Simulation summary

V2C/InGaP2(001) by r2SCAN with HSE06 band edges (remark: this method failed its lab check) => barrier height Φ_Bn 0.70 eV, barrier height Φ_Bp 1.04 eV